{"compound": "Au1 Pd3 W2", "space_group": "Pmm2, orthorhombic", "system": "uniaxial strain ∥ [001]: +0.8%", "method": "r2SCAN+D3(BJ)+SOC", "density of states within about 0.2 eV of the Fermi level [states/eV per atom]": 0.504, "energy relative to the unstrained cell [meV/atom]": 0.993, "uniaxial stress, positive in tension [GPa]": 2.593}
{"compound": "Ag2 Cd1 Pb1 S2 Se2", "space_group": "Fmm2, orthorhombic", "system": "strained +2.4% in shear between [100] and [010]", "method": "DFT (PBEsol)", "density of states within about 0.2 eV of the Fermi level [states/eV per atom]": 0.224, "energy relative to the unstrained cell [meV/atom]": 0.315, "shear stress [GPa]": 0.161}
{"compound": "Ag1 Ir1 Ru2", "space_group": "Pmmm, orthorhombic", "method": "DFT (r2SCAN)", "density of states within about 0.2 eV of the Fermi level [states/eV per atom]": 1.077, "mean Fermi velocity [10⁵ m/s]": 3.671}
{"compound": "Mo2 Pt1 Rh1", "space_group": "Pmmm, orthorhombic", "method": "DFT (PBEsol)", "density of states within about 0.2 eV of the Fermi level [states/eV per atom]": 0.762, "mean Fermi velocity [10⁵ m/s]": 4.302, "shear modulus (Hill average) [GPa]": 164.3, "Young's modulus (Hill average) [GPa]": 416.6, "Poisson's ratio (Hill average)": 0.268, "longitudinal speed of sound in a polycrystal [km/s]": 6.094}
{"compound": "B2 Co2 La1", "space_group": "I4/mmm, tetragonal", "method": "optB88-vdW", "density of states within about 0.2 eV of the Fermi level [states/eV per atom]": 0.440}
{"compound": "Hf1 Si1 Ti1", "space_group": "I4/mmm, tetragonal", "method": "MS0", "density of states within about 0.2 eV of the Fermi level [states/eV per atom]": 0.845}
{"compound": "Ag2 Ru5", "space_group": "I4/mmm, tetragonal", "method": "hybrid DFT (HSE06)", "density of states within about 0.2 eV of the Fermi level [states/eV per atom]": 0.763}
{"compound": "Au1 Cu5 In2", "space_group": "I4/mmm, tetragonal", "method": "OFR2", "density of states within about 0.2 eV of the Fermi level [states/eV per atom]": 0.282}
{"compound": "Hf1 P2 Ti2 Zr1", "space_group": "I4mm, tetragonal", "method": "optB88-vdW", "density of states within about 0.2 eV of the Fermi level [states/eV per atom]": 0.503}
{"compound": "B1 Ga1 In1 Sb3", "space_group": "Cm, monoclinic", "method": "DFT-LDA", "density of states within about 0.2 eV of the Fermi level [states/eV per atom]": 0.044}
{"compound": "Cu1 N1 Zr2", "space_group": "R-3m, rhombohedral", "method": "DFT-LDA", "density of states within about 0.2 eV of the Fermi level [states/eV per atom]": 0.388, "mean Fermi velocity [10⁵ m/s]": 3.901}
{"compound": "Pt1 Rh3", "space_group": "Pm-3m, cubic", "method": "DFT (r2SCAN)", "density of states within about 0.2 eV of the Fermi level [states/eV per atom]": 1.522, "mean Fermi velocity [10⁵ m/s]": 4.295, "Drude plasma energy (mean over directions) [eV]": 9.532, "resistivity times mean free path, ρλ (mean over directions) [10⁻¹⁶ Ω m²]": 3.284}
{"compound": "LuTaAs2", "space_group": "P63/mmc", "method": "HISS", "density of states within about 0.2 eV of the Fermi level [states/eV per atom]": 0.044}
{"compound": "In1 Ir1 Rh1 Ta1", "space_group": "I-4m2, tetragonal", "method": "DFT-LDA", "density of states within about 0.2 eV of the Fermi level [states/eV per atom]": 0.403, "mean Fermi velocity [10⁵ m/s]": 3.124}
{"compound": "Au6 Nb2 Ta1", "space_group": "R-3m, rhombohedral", "method": "OFR2", "density of states within about 0.2 eV of the Fermi level [states/eV per atom]": 0.288}
{"compound": "Au3 B2 Y1", "space_group": "P6/mmm, hexagonal", "method": "AM05", "density of states within about 0.2 eV of the Fermi level [states/eV per atom]": 0.542}
{"compound": "B35 FeGe", "experimental value": "ordered moment = 1.67 μB (hexagonal, for Fe, 4.2 K)", "method": "DFT (PBEsol)", "density of states within about 0.2 eV of the Fermi level [states/eV per atom]": 0.772, "spin polarisation near the Fermi level [%]": -56.05, "largest spin moment on one atom [μB]": 1.371}
{"compound": "TiNiRu5", "space_group": "P4/mmm", "method": "HSE12", "density of states within about 0.2 eV of the Fermi level [states/eV per atom]": 0.729}
{"compound": "O1 Sc6 Sn2", "space_group": "Fm-3m, cubic", "method": "hybrid DFT (HSE06)", "density of states within about 0.2 eV of the Fermi level [states/eV per atom]": 0.862}
{"compound": "Ru7Al", "space_group": "Fm-3m", "method": "SCAN", "remark": "doubtful", "density of states within about 0.2 eV of the Fermi level [states/eV per atom]": 1.107}
{"compound": "antiperovskite Sc3InN", "space_group": "Pm-3m, cubic", "system": "uniaxial strain ∥ [110]: -3.6%", "method": "HISS", "density of states within about 0.2 eV of the Fermi level [states/eV per atom]": 0.402, "energy relative to the unstrained cell [meV/atom]": 17.85, "uniaxial stress, positive in tension [GPa]": -9.326}
{"compound": "V3Sn", "space_group": "P4/mmm", "method": "r2SCAN+SOC", "density of states within about 0.2 eV of the Fermi level [states/eV per atom]": 0.818, "mean Fermi velocity [10⁵ m/s]": 2.417}
{"compound": "Mo1 Si2 V3", "space_group": "Cmmm, orthorhombic", "method": "mBEEF", "density of states within about 0.2 eV of the Fermi level [states/eV per atom]": 0.799}
{"compound": "D022 VPt3", "space_group": "I4/mmm, tetragonal", "system": "[110] axis strained by +1.5%, remaining dimensions unchanged", "experimental value": "unstrained VPt3 (phase not stated): ordered moment = 1 μB (for V, 1.7 K, atomically ordered)", "method": "hybrid DFT (HSE06)", "density of states within about 0.2 eV of the Fermi level [states/eV per atom]": 0.606, "spin polarisation near the Fermi level [%]": 54.53, "largest spin moment on one atom [μB]": 1.946, "energy relative to the unstrained cell [meV/atom]": 4.095, "uniaxial stress, positive in tension [GPa]": 5.541}
{"compound": "TiNbSe4", "space_group": "P2/m", "method": "r2SCAN+rVV10", "density of states within about 0.2 eV of the Fermi level [states/eV per atom]": 0.463}
{"compound": "Co1 La2 Sn1", "space_group": "R3m, rhombohedral", "method": "DFT (PBEsol)", "density of states within about 0.2 eV of the Fermi level [states/eV per atom]": 0.901, "mean Fermi velocity [10⁵ m/s]": 2.441}
{"compound": "Li3Zn", "space_group": "I4/mmm", "system": "on the lattice of Pd3Zn", "method": "WC", "density of states within about 0.2 eV of the Fermi level [states/eV per atom]": 0.367, "mean Fermi velocity [10⁵ m/s]": 8.509}
{"compound": "W2RuAl", "space_group": "I4/mmm", "method": "hybrid DFT (HSE06)", "density of states within about 0.2 eV of the Fermi level [states/eV per atom]": 0.577, "mean Fermi velocity [10⁵ m/s]": 5.254}
{"compound": "Pt1 Ru2", "space_group": "P63/mmc, hexagonal", "method": "OFR2", "density of states within about 0.2 eV of the Fermi level [states/eV per atom]": 1.154}
{"compound": "Si1 Ta1 Ti1", "space_group": "I4/mmm, tetragonal", "method": "DFT (r2SCAN)", "density of states within about 0.2 eV of the Fermi level [states/eV per atom]": 0.552}
{"compound": "Mo1 Rh1", "space_group": "P-6m2, hexagonal", "method": "LAK", "density of states within about 0.2 eV of the Fermi level [states/eV per atom]": 0.953, "mean Fermi velocity [10⁵ m/s]": 4.723}
{"compound": "Li1 Rh2 Ti1", "space_group": "P4/mmm, tetragonal", "method": "DFT (PBEsol)", "density of states within about 0.2 eV of the Fermi level [states/eV per atom]": 0.410, "mean Fermi velocity [10⁵ m/s]": 5.662, "shear modulus (Hill average) [GPa]": 69.40, "Young's modulus (Hill average) [GPa]": 181.2, "elastic constant C11 [GPa]": 264.2, "elastic constant C12 [GPa]": 128.6}